ωB97M-V//r²SCAN+rVV10 predicts that EtNH2 adsorbed on α-cristobalite SiO2(101) with 4.9 single silanols per nm² (undissociated, 0.61 molecules/nm²) (remark: the same calculation in r2SCAN+rVV10 missed its lab check) has an adsorption energy (negative if bound) of -0.83 eV. RPBE-D3//r²SCAN+rVV10 gives NH3 adsorbed on bare monoclinic HfO2(001) (coverage 0.95 per nm², intact) (remark: the surface is metastable, as it has a lower form) an adsorption energy (negative if bound) of -1.32 eV. ωB97M-V//r²SCAN+rVV10 gives H2O-adsorbed fluorinated α-Al2O3(0001) slab with 5.1 terminal and 5.1 bridging F per nm² (undissociated, 0.73 molecules/nm²) (remark: not checked against measurements; a bond of the surface opens) an adsorption energy (negative if bound) of -1.40 eV. HSE06-D3//r²SCAN+rVV10 predicts that SiH3(NMe2) adsorbed on Si(111), with one H on each top Si atom (coverage 0.87 per nm², intact) (remark: not checked against measurements) has an adsorption energy (negative if bound) of -0.41 eV.